compound  symmetry  case  method  lowest q = 0 optical phonon frequency ν<sub>opt</sub> (minus sign if imaginary) [cm^-1]
VP4  C2/c  -2.4% biaxial strain in the (100) plane  PET-OMat-S (machine-learned potential)  156.0
intermetallic Hf<sub>2</sub>Ti<sub>3</sub>Mn  R-3m, No. 166  -  DFT (PBEsol)  95.45